## Ti<sub>4</sub>S<sub>5</sub>Se<sub>3</sub> [P3m1], P3m1 ordered phase, 15% dissimilar pairs
rev-vdW-DF2 results
remark: doubtful: it includes the strain energy of another functional's geometry
E − E(P3m1 order, 25% unlike pairs): -8.743 meV per atom

## B2 HfOs, under biaxial strain of -1% in the (111) plane
MACE-MPA-0 (machine-learned potential) results
strain energy: 4.626 meV per atom
mean in-plane stress (negative in compression): -4.344 GPa

## bismuth sodium titanate (NaBiTi<sub>2</sub>O<sub>6</sub>) [P4mm]
DFT (LDA) results
remark: doubtful: it includes the strain energy of another functional's geometry
energy difference ΔE with respect to the P4/mmm phase: -27.20 meV per atom

## Al2LuO6Y [Fm-3m, No. 225]
MACE-MPA-0 (machine-learned potential) results
remark: without LO-TO splitting
highest optical phonon frequency at Γ: 882 cm^-1